CoO2 (space group I4/m) was studied in r2SCAN, where its bulk modulus B equals 155 GPa.